DFT results

Crystal, Space group, Case, Method, Remark, Result, measured
Hf3Co3GeSi2, #189, -, GGA-PBE, -, DOS within ~0.2 eV of E_F 0.640 states/eV per atom; DOS spin polarization near E_F 3.68 %; largest atomic spin magnetic moment 0.240 Bohr magnetons, -
La3Sn, Pm-3m, -, PW91, -, DOS within ~0.2 eV of E_F 1.445 states/eV per atom; average v_F 3.092 10⁵ m/s, -
L10 MgIn, -, +1% (110) biaxial strain, GGA-PBE, -, DOS within ~0.2 eV of E_F 0.422 states/eV per atom; average v_F 12.54 10⁵ m/s; strain energy 1.056 meV/atom; average in-plane stress (tensile positive) 0.769 GPa, -
PbH4, Cmcm, on the lattice of SnH4, TPSS, -, DOS within ~0.2 eV of E_F 0.162 states/eV per atom, -
Ti2CN, #166, -, optB86b-vdW, -, DOS within ~0.2 eV of E_F 0.328 states/eV per atom; average v_F 6.034 10⁵ m/s, -
PtIr3SiGe3, Pm, -, DFT-LDA, -, DOS within ~0.2 eV of E_F 0.302 states/eV per atom, -
Sr2MnS4, #139, +3.6% (001) biaxial strain, PW91, -, DOS within ~0.2 eV of E_F 0.497 states/eV per atom; DOS spin polarization near E_F 14.37 %; largest atomic spin magnetic moment 3.074 Bohr magnetons, -
gold, #225, -, GGA-PBE, -, DOS within ~0.2 eV of E_F 0.273 states/eV per atom; average v_F 13.90 10⁵ m/s, -
NdMnO3, Pm-3m, -, r2SCAN+rVV10, not the ground state, DOS within ~0.2 eV of E_F 1.408 states/eV per atom; DOS spin polarization near E_F 100 %; largest atomic spin magnetic moment 3.418 Bohr magnetons, "NdMnO3 (orthorhombic perovskite, Pnma): ordered moment 4.1 μB (for Mn, 2 K, A-type antiferromagnetic Mn order, neutron powder diffraction)"
TaSi3C4, #156, -, GFN1-xTB (tight binding), -, DOS within ~0.2 eV of E_F 0.361 states/eV per atom; G_VRH 91.53 GPa; Young's modulus (Voigt–Reuss–Hill average) 234.8 GPa; single-crystal elastic constant C11 332.0 GPa; single-crystal elastic constant C12 121.1 GPa; single-crystal elastic constant C13 86.31 GPa, -
TiVO4, #119, +3.6% (001) biaxial strain, GGA-PBE, -, DOS within ~0.2 eV of E_F 0.603 states/eV per atom; DOS spin polarization near E_F 94.92 %; largest atomic spin magnetic moment 0.964 Bohr magnetons; strain energy 24.46 meV/atom; average in-plane stress (tensile positive) 9.734 GPa, -
HfTa2Si6, #21, +2.4% (010) biaxial strain, WC, -, DOS within ~0.2 eV of E_F 0.232 states/eV per atom, -
V2PtNiSi4, #6, -, WC, -, DOS within ~0.2 eV of E_F 0.393 states/eV per atom, -
MnFeGe, P63/mmc, -, LAK, -, DOS within ~0.2 eV of E_F 0.958 states/eV per atom; DOS spin polarization near E_F -67.48 %; largest atomic spin magnetic moment 3.338 Bohr magnetons, -
TaCo2, #227, -, r2SCAN meta-GGA, -, DOS within ~0.2 eV of E_F 0.794 states/eV per atom; DOS spin polarization near E_F 18.40 %; largest atomic spin magnetic moment 1.392 Bohr magnetons, -
NbWS4, -, sheet, r2SCAN meta-GGA, -, DOS within ~0.2 eV of E_F 0.404 states/eV per atom, -